Q: What does rev-vdW-DF2 give for a 4-atom Mo cluster on bare monoclinic HfO2(-111) (lowest form found, unreacted with the surface) (remark: the same calculation in r2SCAN+rVV10 missed its lab check; rests on an intact structure that is metastable against reacting with the surface)?
A: The cluster binding energy per atom vs. separated adatoms on the surface (positive = bound) is 2.82 eV and the energy required to detach a single atom from the cluster onto the bare surface as an isolated adatom is 3.73 eV.